First-principles data

According to r2SCAN, strontium calcium rhenium nitride (Sr3CaRe2N6) in P-3m1 has a CBM effective mass of 1.50 m_e. According to r2SCAN, brannerite-type O6V2Zn has a Vzz(Zn) of -8.20 ×10²¹ V/m², an asymmetry parameter η of the Zn EFG tensor of 0.49, a Zn NQCC (absolute value) of 24.2 MHz, a highest ν_NQR(Zn) of 6.95 MHz, a Vzz(V) of 5.19 ×10²¹ V/m² and an asymmetry parameter η of the V EFG tensor of 0.43. According to r2SCAN+rVV10, NbWSe5 in P21/m has a minimum Se–Se interatomic distance of 2.33 Å, a first-neighbor distance r(W–Se) of 2.51 Å and a first-neighbor distance r(Nb–Se) of 2.63 Å. According to r2SCAN, Zn2Te3O8 in C2/c has a bulk modulus B0 of 47 GPa. At the r2SCAN level, sodium actinium osmium oxide (NaAcOsO6) in P312 shows a calculated VBM–CBM gap of 1.35 eV. According to r2SCAN, nickel palladium phosphide (Ni2PdP) in Cmcm has a C44 of 48.2 GPa, a C55 of 108 GPa and a C66 of 82.6 GPa. According to r2SCAN, cesium neptunium oxide (Cs2Np2O7) in C2/m has a Np-projected spin moment magnitude from a calculation with spin-orbit coupling of 0.79 Bohr magnetons. At the r2SCAN level, N2SSc3 in P-3m1 shows a calculated VBM–CBM gap of 0.00 eV. According to r2SCAN, CuN2P in I-42d has a Vzz(N) of 5.16 ×10²¹ V/m², an asymmetry parameter η of the N EFG tensor of 0.78, a N NQCC (absolute value) of 2.55 MHz and a highest ν_NQR(N) of 2.41 MHz. According to r2SCAN+rVV10, C12H5N5O2S6 in P-1 has an effective electron mass at 12° to the b* axis of 3.3 m_e, an electron effective mass in a direction tilted 16 degrees from the c axis of 6.4 m_e and an electron effective mass at 12° from the normal to the bc plane of 44 m_e. According to r2SCAN+rVV10, lead cerium chloride (PbCe2Cl2) in P-3m1 has a Ce-projected spin moment magnitude from a calculation with spin-orbit coupling of 1.06 Bohr magnetons. At the r2SCAN+rVV10 level, lanthanum palladium selenide (La5PdSe8) in I-4 shows a net spin moment of 0.00 Bohr magnetons per atom. According to r2SCAN+rVV10, zirconium telluride (Zr3Te4) in C2/m has an average interband dielectric loss factor ε″ over the 800–2500 nm band of 22. According to HSE06, Hg2SiTe4 in I-4 has a calculated VBM–CBM gap of 1.26 eV. According to r2SCAN+U, CoO24P6Sn2V3 in P1 has an electron m* at 15° relative to [101] of 18 m_e. At the r2SCAN+rVV10 level, sodium protactinium tin telluride (Na2PaSnTe4) in P2/m shows a magnetization of 0.045 T. At the r2SCAN+rVV10 level, nickel vanadium telluride (NiV2Te5) in Cmcm shows a volume per atom of 25.3 Å3/atom. At the r2SCAN+rVV10 shifted to the HSE06 gap level, F2OPt in Pca21 shows a long-wavelength refractive index of 2.32, an ion-clamped dielectric constant of 5.40, a real part of the complex refractive index at 589 nm of 2.47, a long-wavelength refractive-index anisotropy of 0.092, a birefringence at 589 nm of 0.150 and an energy at which direct absorption first reaches 1 per micrometre of 2.64 eV. According to r2SCAN, Ba2Sr3Ge4 in P21/c has a magnetization of 0.064 T and a DOS spin polarization at EF of -21 %. At the r2SCAN level, AgScSe2 in R3m shows a ΔEf of -1.27 eV/atom. At the r2SCAN+rVV10 level, thallium hafnium sulfide (Tl4HfS4) in P-1 shows an average QTAIM charge of Tl of 0.55 e, an average QTAIM charge of Hf of 2.24 e and an average QTAIM charge of S of -1.11 e. At the r2SCAN level, lutetium nickel osmium silicide (LuNiOsSi2) in I-4m2 shows a number of 5d electrons per lutetium atom in filled states of 2.3, an occupied Lu 5d band center relative to the Fermi level of -3.42 eV, a number of 4f electrons per lutetium atom in filled states of 14, an occupied Lu 4f band center relative to the Fermi level of -5.01 eV, a number of 3d electrons per nickel atom in filled states of 8.8 and an occupied Ni 3d band center relative to the Fermi level of -2.68 eV. According to r2SCAN, WPd2Au in R-3m has a reflectivity at 450 nm of 58 %, a reflectivity at 550 nm of 58 %, a reflectivity at 633 nm of 63 % and a reflectivity at 650 nm of 64 %. At the r2SCAN+U level, Ba2Cu2SbO6 in C2/m shows a magnetization of 0.072 T and a DOS spin polarization at EF of -100 %. At the r2SCAN level, MgBe13 intermetallic in Fm-3c shows a Vzz(Mg) of 0.00 ×10²¹ V/m². According to r2SCAN+rVV10, C13H12N4O in P21 has a B/G of 3.14, a longitudinal wave velocity of 3.45 km s⁻¹, a vt of 1.63 km s⁻¹, a Debye-averaged speed of sound of 1.84 km s⁻¹, a Debye temp. of 260 K and an amorphous limit of the lattice thermal conductivity of 0.85 W/(m·K). At the r2SCAN+rVV10 level, BrCl5Rb2Ru in I4mm shows a ΔEf of -1.51 eV/atom. According to r2SCAN+rVV10 shifted to the HSE06 gap, C8H6BrCl3O in P-1 has a long-wavelength refractive index of 1.80, an ion-clamped dielectric constant of 3.23, a real part of the complex refractive index at 589 nm of 1.84, a long-wavelength refractive-index anisotropy of 0.305, a birefringence at 589 nm of 0.341 and a νd of 26. According to r2SCAN+rVV10 shifted to the HSE06 gap, AgInZrSe3 in P21/m has a long-wavelength refractive index of 3.37, an ion-clamped dielectric constant of 11.3, a real part of the complex refractive index at 589 nm of 4.37, a long-wavelength refractive-index anisotropy of 0.334, a birefringence at 589 nm of 1.473 and an energy at which direct absorption first reaches 1 per micrometre of 1.11 eV. According to r2SCAN, ordered Ba0.5Ca0.5Zn5 in Pmmm has a ΔEf of -0.21 eV/atom. At the r2SCAN+U level, F5O7V4 in C2 shows a Drude plasma energy ħΩ_p of 1.11 eV, an rms Fermi velocity ⟨v_F²⟩^(1/2) of 1.52 ×10⁵ m/s, a ρ0λ product of 70.4 ×10⁻¹⁶ Ω m², a plasma frequency along the direction where it is lowest of 0.48 eV, a largest principal plasma frequency of 1.60 eV and a product of resistivity and electron mean free path along the most favourable axis of 43.3 ×10⁻¹⁶ Ω m². At the r2SCAN level, YCu3Ga2 intermetallic in Cmmm shows an abs. cross section per particle volume (small sphere in water, 400–700 nm) of 19 μm²/μm³ and an abs. cross section per particle volume (small sphere in water, 700–1350 nm) of 7.6 μm²/μm³.